DFT results

Q: What does DFT-HSE06 give for the fluorine interstitial at the interface between Al$_{0.25}$Ga$_{0.75}$As and the GaAs(001) substrate (1.56×10¹⁴ atoms/cm²)?
A: The relative energy of an interstitial in the bulk of GaAs (main interface site as zero) is 0.62 eV, the energy change on moving from the main interface site to an interstitial site in the interface is 0.00 eV and the relative energy of an interstitial in the bulk of Al$_{0.25}$Ga$_{0.75}$As (main interface site as zero) is 0.03 eV.